First-principles data

With DFT-LDA, we obtain for the (001) surface of AuCu3In (Imma) (6.4 Å film) (remark: doubtful: it includes the strain energy of another functional's geometry) a γ_surf of 1.74 J/m2.

Calculations on Mg4Pt4ZnIn3 (P-43m) with r²SCAN yield a N(E) within ~0.4 eV of EF of 0.402 states/eV per atom.

Calculations on the (100) surface of Mn3Al2B2 (Cmmm) (5.7 Å film) with HSE yield a computed bandgap of 0.00 eV.

Calculations on TiCoNi2Al2(0 1 0) surface (Cmmm, No. 65) (6.2 Å slab) with HISS yield a N(E) within ~0.2 eV of EF of 0.406 states/eV per atom.

Calculations on Ti8Ta6Al (R-3, No. 148) with GGA-PBEsol yield an incompressibility of 146 GPa.

Calculations on a neutral Zn-on-Mg antisite (next to 2 Zn) in SrMg4Zn (Pmma) (24-atom cell) with GGA-PBEsol yield a N(E) within ~0.4 eV of EF of 0.500 states/eV per atom.

Calculations on a neutral native Si interstitial in Sc2Pt3CuSi4 (P-4m2, No. 115) (40-atom supercell, referenced to the pure elements) with rev-vdW-DF2 (remark: doubtful: it includes the strain energy of another functional's geometry) yield an E_f of 2.32 eV.

With PBEsol+D3(BJ), we obtain for Sb incorporated on the Te sublattice (site 2 of 2) in BiTe2Br4 (P-1, No. 2) (1-in-8 replacement) a total spin magnetic moment of the cell of 1 μ_B and a maximum local spin moment of 0.397 μ_B.

Calculations on the (101) surface of MnAl (P4/mmm) (12.8 Å film) with r²SCAN (remark: doubtful: it includes the strain energy of another functional's geometry) yield a γ_surf of 1.70 J/m2.

Calculations on Nb incorporated on the Zr sublattice in ZrIrPtZn (I-4m2, No. 119) (1-in-8 replacement) with DFT-LDA (remark: doubtful: it includes the strain energy of another functional's geometry) yield a substitution energy of 0.96 eV.

Calculations on Pb3Se2S (Cmcm, No. 63) with MACE-MPA-0 (machine-learned potential) yield an enthalpy of formation of -0.52 eV atom⁻¹.

Calculations on MgRhCoSi (F-43m, No. 216) with GGA-PBEsol yield a computed bandgap of 0.00 eV.

Calculations on Cs2SnHg2Te4(0 1 0) surface (C2/m, No. 12) (9.4 Å slab) with r²SCAN yield an ionization potential of 3.94 eV.

With r²SCAN, we obtain for GaAl3As2P2 (Pm, No. 6) a volumetric mass density of 3.485 g cm⁻³, an average nearest-neighbor distance of 2.387 Å, a unit-cell parameter a of 5.560 Å, a b of 3.940 Å, a c-axis length of 7.883 Å and a conventional-cell β of 90.02 degrees.

With HSE, we obtain for the (11-20) surface of KCuTe (P-6m2) (19.7 Å film) an electron affinity of 2.35 eV.

With r²SCAN, we obtain for Ni3AuInBi(11-20) surface (P3m1, No. 156) (6.6 Å slab) a workfunction of 4.47 eV.

With rev-vdW-DF2, we obtain for PbClBr(1 1 0) surface (Pnma, No. 62) (5.9 Å slab) an ionization potential of 6.83 eV.

With HISS, we obtain for palladium silicide (Pd2Si) (Fm-3m, No. 225) a N(E) within ~0.2 eV of EF of 0.489 states/eV per atom and a mean carrier speed at the Fermi energy of 6.744 10⁵ m/s.

Calculations on a neutral Mg-on-Ru antisite (4-fold site) in MgRu6As4 (P-6m2) (33-atom cell, from the pure elements) with rev-vdW-DF2 (remark: doubtful: it includes the strain energy of another functional's geometry) yield an E_f of 0.22 eV.

Calculations on the (001) surface of InSn (Pmmn) (6.7 Å film) with GGA-PBEsol yield a γ_surf of 0.38 J/m2.

With MS0, we obtain for K8BC7 (P2, No. 3) (far configuration) a total spin magnetic moment of the cell of 2 μ_B and a maximum local spin moment of 0.308 μ_B.

With rMS-RPBEl, we obtain for Cs incorporated on the K sublattice (12-fold site) in K8Na3Tl13 (R-3m, No. 166) (1-in-8 replacement) a N(E) within ~0.4 eV of EF of 0.449 states/eV per atom.

With HSE, we obtain for Mn3Co(1 1 0) surface (Fm-3m, No. 225) (4.0 Å slab) (remark: doubtful: it includes the strain energy of another functional's geometry) a γ_surf of 1.01 J/m2.

Calculations on Er incorporated on the Sr sublattice (8-fold site) in strontium hafnate (SrHfO3) (Cmcm, No. 63) (1-in-8 replacement) with HSE (remark: doubtful) yield a computed largest Eg near the Fermi energy of 1.008 eV, a computed E_LUMO − E_HOMO of 0.000 eV, a total spin magnetic moment of the cell of 2.232 μ_B and a maximum local spin moment of 2.106 μ_B. In experiments on undoped SrHfO3 (cubic perovskite, Pm-3m), the band gap is 6.1 eV.